First-principles data

Formula  Space group  Method  Density of states within about 0.2 eV of the Fermi level [states/eV per atom]
LaAu2Si2  P4/nmm  PBEsol+SOC  0.297